Computed values

| Crystal | Symmetry | Case | Method | Result |
|---|---|---|---|---|
| (100)-oriented Ga2InBaGe surface | C2, no. 5 | thickness t = 7.2 Å | mBEEF | computed band-gap energy 0.00 eV |
| ZrTaCoSi2 | I-4m2 | Pt substituting for Co, 1 in 5 | PBEsol+DMFT | maximum long-time d-shell magnetic moment in the paramagnetic phase 0.567 μ_B; largest instantaneous d-shell magnetic moment 1.514 μ_B |
| SrSi7P10 | P1, no. 1 | germanium replacing phosphorus (site 3 of 10), substituted fraction x = 1/20 | DD-r²SCANH | computed largest energy gap near the Fermi level 0.874 eV; computed E_LUMO − E_HOMO 0.874 eV; net magnetic moment of the simulation cell (spin only) 1 μ_B; maximum atom-resolved spin moment 0.258 μ_B |
| Mo2P3 | P-6m2, no. 187 | - | r²SCAN-L | density of states N(E) averaged over approximately E_F ± 0.4 eV 0.218 states/eV per atom |